{"compound": "S substituting for Ni at the coincidence interface of NiAl(110) with two sheets of graphene", "system": "most stable site, one solute atom per 1.04 nm², matched at 9:20 surface cells, rotated by 30°, graphene strained by 0.8% and -1.2%", "method": "r2SCAN+rVV10", "remark": "an idealized interface, with no sites tried inside the graphene", "distance from the S solute to the nearest Ni atom [Å]": 2.21, "distance from the S solute to the nearest Al atom [Å]": 2.33, "distance from the S solute to the nearest C atom [Å]": 2.91, "QTAIM charge of the S solute [e]": -1.38, "atomic volume of the S solute (Voronoi) [Å^3]": 19.3}
{"compound": "substitutional S on the Al site at the NiAl(110)/Ru(0001) coincidence interface", "system": "most stable site, 1 solute atom per 0.93 nm² of interface area, commensurate at 8:15 surface cells, rotation 30°, ε(Ru) = -0.2% and -2.2%", "method": "r2SCAN", "remark": "an idealized interface, with no sites tried inside the Ru", "distance from the S solute to the nearest Ni atom [Å]": 2.22, "distance from the S solute to the nearest Ru atom [Å]": 2.34, "distance from the S solute to the nearest Al atom [Å]": 2.65, "QTAIM charge of the S solute [e]": -0.74, "atomic volume of the S solute (Voronoi) [Å^3]": 11.8}
{"compound": "S substituting for Si at the metastable form of the coincidence interface of Si-terminated NiSi2(111) with N-terminated TiN(111)", "system": "most stable site, one solute atom per 0.88 nm², matched at 7:12 surface cells, rotated by 10.9°, TiN strained by -2.8% and -2.8%", "method": "r2SCAN", "remark": "an idealized interface, with no sites tried inside the TiN; the clean interface may be only metastable", "distance from the S solute to the nearest Ni atom [Å]": 2.20, "distance from the S solute to the nearest Si atom [Å]": 2.39, "distance from the S solute to the nearest N atom [Å]": 2.95, "QTAIM charge of the S solute [e]": -0.85, "atomic volume of the S solute (Voronoi) [Å^3]": 13.8}